Calculated properties

We ran DFT-r2SCAN on HfAl2 (116) (I41/amd, tetragonal) and found that its work function φ is 4.41 eV. When the (013) surface of Mn3Fe (Pmmm) is calculated with DFT-r2SCAN, the work function φ is 4.11 eV. When BaCuGa (10-1) (C2/m, monoclinic) is calculated with DFT-r2SCAN, the work function φ is 2.78 eV. When Y3Pd2 (221) (P4/mbm, tetragonal) is calculated with DFT-r2SCAN, the work function φ is 3.18 eV. We ran DFT-r2SCAN on LaNi2P2 (001) (I4/mmm, tetragonal) (treated as non-magnetic) and found that its work function φ is 1.86 eV. We ran DFT-r2SCAN on RhSbTe (101) (Pnma, orthorhombic) and found that its work function φ is 4.78 eV. When the (201) surface of BaCuAl (P213) is calculated with DFT-r2SCAN, the work function φ is 2.88 eV. We ran DFT-r2SCAN on Sc2SbS (101) (Pnma, orthorhombic) and found that its work function φ is 3.70 eV. When LaOs (11-20) (P63/mmc, hexagonal) is calculated with DFT (LDA), the work function φ is 3.24 eV. We ran r²SCAN+rVV10 on Ca2LaRu2O7 (100) (Cmc21, orthorhombic) and found that its work function φ is 2.71 eV. When NaCaPt6Cu2B2 (10-12) (P6/mmm, hexagonal) is calculated with DFT-r2SCAN, the work function φ is 4.54 eV. We ran DFT-r2SCAN on Sc2GaAs (111) (Cmcm, orthorhombic) and found that its work function φ is 4.01 eV. When the (001) surface of Np4Zr5C5N4 (I4/mmm) is calculated with DFT-r2SCAN, the work function φ is 2.71 eV. We ran DFT-r2SCAN on Zr2Ni6Rh (011) (C2/m, monoclinic) and found that its work function φ is 4.20 eV. We ran DFT-r2SCAN on YHf2WRe5 (310) (Cmcm, orthorhombic) and found that its work function φ is 3.74 eV. When InNb8P4Se8 (0001) (P-6m2, hexagonal) is calculated with r²SCAN+rVV10, the work function φ is 4.89 eV. We ran r²SCAN+rVV10 on Mg2MnN2 (20-1) (C2/m, monoclinic) and found that its work function φ is 3.13 eV. We ran DFT-r2SCAN on La3Cu4Sn4 (010) (Immm, orthorhombic) and found that its work function φ is 4.05 eV. We ran DFT-r2SCAN on Ti4O5 (130) (I4/m, tetragonal) and found that its work function φ is 2.15 eV. When the (201) surface of Nb3GaSi5 (C2) is calculated with DFT-r2SCAN, the work function φ is 4.30 eV. We ran DFT-r2SCAN on MoRe2Al (110) (Fm-3m, cubic) and found that its work function φ is 4.93 eV. When Ti4Os5Ge (211) (P4/m, tetragonal) is calculated with DFT-r2SCAN, the work function φ is 4.73 eV. When PbSiC2 (11-20) (P3m1, trigonal) is calculated with DFT-r2SCAN, the work function φ is 4.83 eV. When PdAuIn2 (110) (Fm-3m, cubic) is calculated with DFT-r2SCAN, the work function φ is 4.41 eV.